Calculated properties

Crystal; Space group; System; Theory; Mean density of states in a window of roughly ±0.2 eV centred on EF [states/eV per atom]; Spin polarisation of the electronic states near the Fermi level [%]; Largest on-site spin moment [μ_B]
Ni7Ge; Fm-3m, No. 225; (001)-plane biaxial strain: +1.2%; optB88-vdW; 1.331; -61.45; 0.509